Simulation summary

With vdW-DF-C09, we obtain for MnCrNb₂ (No. 225) a density of states within about 0.2 eV of the Fermi energy of 0.795 states/eV per atom. With DFT (LDA), we obtain for Au₂CuY (No. 139) (in the unit cell of YPtAu₂) a density of states within about 0.2 eV of the Fermi energy of 0.539 states/eV per atom and a mean Fermi velocity ⟨v_F⟩ of 4.734 10⁵ m/s. Calculations on Mo₂W₅Nb (No. 139) with WC yield a density of states within about 0.2 eV of the Fermi energy of 0.500 states/eV per atom. Calculations on In₃Cu₃Pd₂ (No. 189) (in the unit cell of Pd₂Au₃In₃) with AM05 yield a density of states within about 0.2 eV of the Fermi energy of 0.242 states/eV per atom. Calculations on PbAgF₆ (No. 2) with TASK yield a density of states within about 0.2 eV of the Fermi energy of 0.486 states/eV per atom. Calculations on Mg2IrPtCu4 (I4/mmm) with hybrid DFT (HSE06) yield a density of states within about 0.2 eV of the Fermi energy of 0.210 states/eV per atom. Calculations on WHfSe₂Te₂ (No. 187) (in the unit cell of VWSe₂Te₂) with SOGGA yield a density of states within about 0.2 eV of the Fermi energy of 0.678 states/eV per atom. With DFT (r2SCAN), we obtain for Pd₂TiSc (No. 123) a density of states within about 0.2 eV of the Fermi energy of 1.087 states/eV per atom, a mean Fermi velocity ⟨v_F⟩ of 3.396 10⁵ m/s, a Drude ħω_p (rms average over x, y and z) of 5.075 eV, an intraband plasma energy for polarisation parallel to the basal plane of 5.418 eV, an intraband plasma frequency ω_p (E ∥ c) of 4.308 eV and a direction-averaged ρλ of 7.821 10⁻¹⁶ Ω m².